Simulation summary

When Cs2TiSeS2 [Cmcm] is calculated with r2SCAN+rVV10, the enthalpy of formation is -1.63 eV/atom.